| crystal | symmetry | method | net moment [μB per atom] |
|---|---|---|---|
| Mg2IrH3 | Fmmm | PBEsol | 0.0 |
| tantalum tungsten selenide (TaWSe) | P4/nmm | r2SCAN | 0.0 |
| Hg3(BF4)F | P1 | optB86b-vdW | 0.0 |
| HfTa2B2C | Cmmm | r2SCAN | 0.0 |
| LiYF4 | I41/a | r2SCAN | 0.0 |
| rubidium platinum silicide (RbPt4Si3) | P4/mmm | r2SCAN | 0.0 |
| CsNbSe2S | Cmc21 | r2SCAN+rVV10 | 0.0 |
| beryllium thorium selenide (Be2ThSe4) | Cccm | r2SCAN | 0.0 |
| In(NH3)2HF2 | C2/m | HSE06+D3 | 0.0 |
| Lu2GeS4 | C2/m | r2SCAN+rVV10 | 0.0 |
| K5Mo4O14F | C2/c | r2SCAN | 0.0 |
| BaMg2Au4 intermetallic | I4/mmm | r2SCAN | 0.0 |